## MoNbSe3Te [P3m1, #156], (0001) in-plane biaxial strain of -1%
rVV10 results
lowest zone-center optical phonon frequency (negative if imaginary): 21.75 cm^-1